Computed values

rev-vdW-DF2 run on reaction Mo(EtCp)2* → Mo(cyclo[C(CH2CH2)CHCHCHCH])(EtCp)* + H* on Mo(110) finished: C–H distance in the transition state, breaking bond = 1.55 Å, ν‡ (magnitude of the imaginary frequency, fixed slab) = 1011 cm-1, net Bader charge of the adsorbate at the transition state = -1.53 e, ΔE_ZPE‡ for the forward reaction = -0.17 eV
LAK on r2SCAN geometries run on InGaZnO4 in the amorphous phase, O atom (bonded to 2 In, 1 Ga and 1 Zn; 3.16 Å from the defect) at an O vacancy (charge +2; the missing O was bonded to 2 In, 1 Ga and 1 Zn; nearest metals Ga at 2.1 Å, In at 2.4 Å, Zn at 2.6 Å, In at 2.8 Å and Zn at 3.2 Å) (remark: such values missed their lab check; a learned potential made the glass; includes a lasting rearrangement of the glass) finished: oxygen-17 quadrupolar coupling C_Q = 2.27 MHz
rev-vdW-DF2//r2SCAN+rVV10 run on hydroxylated monoclinic ZrO2(-111), with 4.5 bridging OH per nm², carrying the product of O-H* + Ru(EtCp)2 → O-Ru(EtCp)* + EtCpH, reaction Ru(EtCp)* + H2 → RuH* + EtCpH, 1.33 nm² cell (remark: not checked against measurements; a lower path may exist; the precursor's own reaction is doubtful) finished: activation barrier from the adsorbed state = 1.17 eV, transition-state energy referenced to the reactants at infinite separation = 1.04 eV
HSE06 run on LiHg3 in P63/mmc, r2SCAN-relaxed structure finished: Fermi velocity averaged over the Fermi surface = 12.7 ×10⁵ m/s